Calculated properties

the surface reaction Ir(CH₂CHCH₂)(CO)₃(a) → Ir(CH₂CHCH₂)(CO)₂(a) + CO(a) over Si-terminated IrSi(011) (axes b < a < c) was studied in harmonic transition-state theory on rev-vdW-DF2 (remark: this method missed its lab check on barriers), where its log10 of the forward rate constant in s⁻¹ (200 °C) equals 11.6, its log10 of the forward rate constant in s⁻¹ (300 °C) equals 12.0, its log10 of the forward rate constant in s⁻¹ (400 °C) equals 12.4, its log10 of the backward rate constant in s⁻¹ (300 °C, per site at unit coverages) equals 5.2 and its log10 of the reaction probability per collision from the gas (300 °C) equals 0.0.

Within harmonic transition-state theory on r2SCAN+rVV10//rev-vdW-DF2, N(CH₃)₂ ligand dissociation on Al/Rh-terminated RhAl(110) (Al(N(CH₃)₂)Cl* → AlCl* + N(CH₃)₂*) (remark: the same calculation in rev-vdW-DF2 missed its lab check on barriers) is found to have a log10 of the forward rate constant in s⁻¹ (200 °C) of 6.0, a log10 of the forward rate constant in s⁻¹ (300 °C) of 7.1, a log10 of the forward rate constant in s⁻¹ (400 °C) of 7.9 and a log10 of the backward rate constant in s⁻¹ (300 °C, per site at unit coverages) of 10.5.

the reaction C2H4* → CH2CH* + H* on Si-terminated PtSi(011) (axes b < a < c) was studied in harmonic transition-state theory on rev-vdW-DF2 (remark: this method missed its lab check on barriers), where its log10 of the forward rate constant in s⁻¹ (200 °C) equals -3.2, its log10 of the forward rate constant in s⁻¹ (300 °C) equals -0.3, its log10 of the forward rate constant in s⁻¹ (400 °C) equals 1.7, its log10 of the backward rate constant in s⁻¹ (300 °C, per site at unit coverages) equals 1.2 and its log10 of the reaction probability per collision from the gas (300 °C) equals -2.2.

Within harmonic transition-state theory on rev-vdW-DF2, CH₃C(CH₂)C(CH₂)(CH₃)O* → CH₃C(CH₂)(O)C(CH₂)CH₂* + H* on Ru(101̄1) (remark: this method missed its lab check on barriers) is found to have a log10 of the forward rate constant in s⁻¹ (200 °C) of 10.3, a log10 of the forward rate constant in s⁻¹ (300 °C) of 10.8, a log10 of the forward rate constant in s⁻¹ (400 °C) of 11.1 and a log10 of the backward rate constant in s⁻¹ (300 °C, per site at unit coverages) of 5.7.

Within harmonic transition-state theory on rev-vdW-DF2, CF₂C(O)CC(CF)O* → CF₂C(O)CCO* + CF* on Cu(111) (remark: this method missed its lab check on barriers) is found to have a log10 of the forward rate constant in s⁻¹ (200 °C) of 3.5, a log10 of the forward rate constant in s⁻¹ (300 °C) of 5.2, a log10 of the forward rate constant in s⁻¹ (400 °C) of 6.3 and a log10 of the backward rate constant in s⁻¹ (300 °C, per site at unit coverages) of 4.2.

Within harmonic transition-state theory on rev-vdW-DF2, the reaction cyclo[CH(SiCl)CHCHCHCH]* → cyclo[CH(Si)CHCHCHCH]* + Cl* on Si-terminated ZrSi2(021) (axes c < a < b) (remark: this method missed its lab check on barriers) is found to have a log10 of the forward rate constant in s⁻¹ (200 °C) of 9.9, a log10 of the forward rate constant in s⁻¹ (300 °C) of 10.7, a log10 of the forward rate constant in s⁻¹ (400 °C) of 11.3 and a log10 of the backward rate constant in s⁻¹ (300 °C, per site at unit coverages) of 2.3.

Within harmonic transition-state theory on RPBE//rev-vdW-DF2, SiHI₂(ads) → SiI₂(ads) + H(ads) on Si-terminated CoSi₂(111) is found to have a log10 of the forward rate constant in s⁻¹ (200 °C) of 10.1, a log10 of the forward rate constant in s⁻¹ (300 °C) of 10.6, a log10 of the forward rate constant in s⁻¹ (400 °C) of 10.9 and a log10 of the backward rate constant in s⁻¹ (300 °C, per site at unit coverages) of 8.1.

the reaction CH3CH(CH2)NC(CH2)NC(CH3)CH3* → CH3CH(CH2)NC(CH2)N* + CH3CCH3* on Ni/Si-terminated NiSi(111) was studied in harmonic transition-state theory on optB88-vdW//rev-vdW-DF2 (remark: the same calculation in rev-vdW-DF2 missed its lab check on barriers; the surface itself rearranges), where its log10 of the forward rate constant in s⁻¹ (200 °C) equals 7.7, its log10 of the forward rate constant in s⁻¹ (300 °C) equals 9.1 and its log10 of the forward rate constant in s⁻¹ (400 °C) equals 10.0.

*AlHF → *AlF + *H on the Al/Ir-terminated IrAl(110) facet was studied in harmonic transition-state theory on RPBE//rev-vdW-DF2 (remark: a bond is so stretched that an adsorbate may be little more than its pieces), where its log10 of the forward rate constant in s⁻¹ (200 °C) equals 12.2, its log10 of the forward rate constant in s⁻¹ (300 °C) equals 12.4 and its log10 of the forward rate constant in s⁻¹ (400 °C) equals 12.5.

the reaction TaH* + H* → Ta* + H2* on N-terminated ε-TaN(10-11) was studied in harmonic transition-state theory on RPBE//rev-vdW-DF2 (remark: probably too high; no saddle, and the path may rise further; a reactant or product has no intact minimum), where its log10 of the forward rate constant in s⁻¹ (200 °C, per site at unit coverages) equals -2.7, its log10 of the forward rate constant in s⁻¹ (300 °C, per site at unit coverages) equals 0.7 and its log10 of the forward rate constant in s⁻¹ (400 °C, per site at unit coverages) equals 3.2.

the MoF₆ + SiH₃ → MoF₅ + SiH₃F reaction with all species adsorbed on the Si-terminated (112) surface of the tetragonal phase of MoSi₂ was studied in harmonic transition-state theory on optB88-vdW//rev-vdW-DF2 (remark: the same calculation in rev-vdW-DF2 missed its lab check on barriers; the saddle is only one stage's, and another may be higher; DFT didn't follow the whole path), where its log10 of the forward rate constant in s⁻¹ (200 °C, per site at unit coverages) equals -5.1, its log10 of the forward rate constant in s⁻¹ (300 °C, per site at unit coverages) equals -2.0, its log10 of the forward rate constant in s⁻¹ (400 °C, per site at unit coverages) equals 0.1 and its log10 of the backward rate constant in s⁻¹ (300 °C, per site at unit coverages) equals -1.6.

Within harmonic transition-state theory on RPBE//rev-vdW-DF2, the reaction Ti(CH3CH(CH3)O)4* → Ti(CH3CH(CH3)O)3(CH3C(CH3)O)* + H* on N/Ti-terminated TiN(100) (remark: the barrier may be too low, as DFT didn't follow the whole path) is found to have a log10 of the forward rate constant in s⁻¹ (200 °C) of -4.6, a log10 of the forward rate constant in s⁻¹ (300 °C) of -1.6, a log10 of the forward rate constant in s⁻¹ (400 °C) of 0.6, a log10 of the backward rate constant in s⁻¹ (300 °C, per site at unit coverages) of 11.1 and a log10 of the reaction probability per collision from the gas (300 °C) of -22.2.